Computed values

Compound; Symmetry; Case; Functional; Remark; Result; expt.
slab model of the antipolar orthorhombic Pbca HfO2 (001) surface (free-standing, 4 cation layers); -; pristine surface, indexed using lattice parameters 10.0, 5.2 and 5.0 Å; LDA on r²SCAN+rVV10 geometries; not checked against measurements; "surface energy σ (mean of both faces) 2.02 J/m²; energy above the bulk monoclinic (P21/c) polymorph 849.2 meV per cation; energy of the parent bulk crystal relative to the bulk monoclinic (P21/c) phase 28.9 meV per cation; abs(E_vac(top face) − E_vac(bottom face)) 0.00 eV"; -
slab model of the orthorhombic Pca21 ZrO2 (111) surface (free-standing, 5 cation layers); -; P ∥ c, 1 H2O(ads) per face and 1 H⁺ transferred (+ face → − face) per 46 Å² cell; one-shot HSE06 on r²SCAN+rVV10 orbitals and geometries; not checked against measurements; "surface energy σ (mean of both faces, relative to the crystal and free H2O at 0 K) 0.72 J/m²; relative energy ΔE taking the bulk m-phase (P21/c) and isolated H2O at 0 K as zero 268.7 meV per cation; energy of the parent bulk crystal relative to the bulk monoclinic (P21/c) phase 62.4 meV per cation; total adsorption energy E_ads of H2O per cell, referenced to the clean film (negative = exothermic) -2.988 eV"; -
freestanding Hf0.5Zr0.5O2 membrane with (-111) faces and 5 cation layers, derived from the monoclinic P21/c polymorph; -; 1 NH3 adsorbed on each side of the slab per 44 Å² cell, alternating Hf and Zr cation planes; LDA on r²SCAN+rVV10 geometries; not checked against measurements; "surface energy σ (mean of both faces, relative to the crystal and free NH3 at 0 K) 0.80 J/m²; relative energy ΔE taking the bulk m-phase (P21/c) and isolated NH3 at 0 K as zero 220.5 meV per cation; ΔE_ads per NH3 vs. the bare slab (exothermic if negative) -1.477 eV"; -
titanium silicide TiSi2; Fddd, orthorhombic; (113) facet, outer planes as cut: Si/Si/Si/Ti at depths of 0.0/0.2/0.8/1.0 Å, axes: 4.8 × 8.3 × 8.5 Å; optB88-vdW//rev-vdW-DF2; "not checked against measurements; in this method the crystal is unstable against its neighbouring phases"; surface energy σ (at mid-range chemical potentials) 1.82 J/m²; -
iridium silicide IrSi; Pnma, orthorhombic; (101) facet, outer planes as cut: Ir2/Ir2/Si/Si at depths of 0.0/1.7/1.9/2.5 Å, axes: 5.6 × 3.3 × 6.3 Å; rev-vdW-DF2; not checked against measurements; "surface energy σ (at mid-range chemical potentials) 4.26 J/m²; surface energy σ (Si-poor limit) 3.81 J/m²; surface energy σ (Si-rich limit) 4.70 J/m²"; -
(100) slab in vacuum with 8 cation layers cleaved from bulk rock-salt MgO (space group Fm-3m); -; 2×2 slab, coverage of 2 HCl per 35 Å² on each face; LDA on r²SCAN+rVV10 geometries; not checked against measurements; "surface energy σ (mean of both faces, relative to the crystal and free HCl at 0 K) 0.20 J/m²; energy relative to the bulk rock salt (Fm-3m) phase and free HCl at 0 K 27.4 meV per cation; ΔE_ads per HCl vs. the bare slab (exothermic if negative) -1.087 eV"; -
vanadium silicide VSi2; P6222, hexagonal; (10-12) facet, outer planes as cut: Si2/Si/VSi/V at depths of 0.0/0.4/0.8/1.2 Å; RPBE//rev-vdW-DF2; not checked against measurements; surface energy σ (at mid-range chemical potentials) 1.81 J/m²; -
a free-standing (100) film of 2 cation layers cut from rutile (P42/mnm) SnO2; -; bare; PBEsol on r²SCAN+rVV10 geometries; not checked against measurements; "surface energy σ (mean of both faces) 1.26 J/m²; relative energy E_rel (bulk P42/mnm rutile = 0) 1194.4 meV per cation; abs(E_vac(top face) − E_vac(bottom face)) 0.00 eV"; -
titanium silicide Ti5Si3; P63/mcm, hexagonal; (10-10) facet, outer planes as cut: Ti2Si2/Ti2/Ti2/Si2 at depths of 0.0/1.6/2.2/2.5 Å; rev-vdW-DF2; not checked against measurements; "surface energy σ (at mid-range chemical potentials) 2.39 J/m²; surface energy σ (Si-poor limit) 2.48 J/m²; surface energy σ (Si-rich limit) 2.30 J/m²"; -
niobium silicide NbSi2; P6422, hexagonal; (10-10) facet, outer planes as cut: Si2/Nb/Si2/Si at depths of 0.0/0.7/1.3/2.0 Å; RPBE//rev-vdW-DF2; not checked against measurements; surface energy σ (at mid-range chemical potentials) 2.08 J/m²; -
a free-standing (001) film of 10 cation layers cut from brookite (Pbca) TiO2; -; indexed on a 9.2 × 5.4 × 5.1 Å cell, bare; one-shot HSE06 on r²SCAN+rVV10 orbitals and geometries; not checked against measurements; surface energy σ (mean of both faces) 0.94 J/m²; -
platinum silicide PtSi; Pnma, orthorhombic; (102) facet, outer planes as cut: Si/Pt/Si2/Pt at depths of 0.0/0.1/0.4/0.7 Å, axes: 5.7 × 3.6 × 6.0 Å; rev-vdW-DF2; not checked against measurements; "surface energy σ (at mid-range chemical potentials) 1.66 J/m²; surface energy σ (Si-poor limit) 1.75 J/m²; surface energy σ (Si-rich limit) 1.57 J/m²"; -
(110) slab in vacuum with 9 cation layers cleaved from bulk rock-salt ZnO (space group Fm-3m); -; before adsorption; HSE06 on r²SCAN+rVV10 geometries; not checked against measurements; "surface energy σ (mean of both faces) 1.62 J/m²; E_rel (ref. bulk WZ, P63mc) 553.6 meV per cation; energy of the crystal that it was cut from relative to the bulk wurtzite (P63mc) phase 265.5 meV per cation; abs(E_vac(top face) − E_vac(bottom face)) 0.00 eV"; -
Ta; Im-3m; (110) surface, unreconstructed; r²SCAN+rVV10 on rescaled PBEsol geometries; not checked against measurements; surface energy σ 2.81 J/m²; Ta (Im-3m): mean surface energy = 2.5 J/m² (solid-vapor, at the melting point)
free-standing θ-Al2O3(001) slab (C2/m) with 6 cation layers; -; orientation referred to a 11.8 Å × 2.9 Å × 5.6 Å cell, in-plane strain ε_xx = ε_yy = -2%, uncovered faces; LDA on r²SCAN+rVV10 geometries; not checked against measurements; "surface energy σ (mean of both faces, relative to the equally strained crystal) 2.34 J/m²; energy relative to the bulk α (corundum, R-3c) phase without strain 542.4 meV per cation; energy of the equally strained crystal that it was cut from relative to the bulk α (corundum, R-3c) phase without strain 143.5 meV per cation; abs(E_vac(top face) − E_vac(bottom face)) 0.00 eV"; -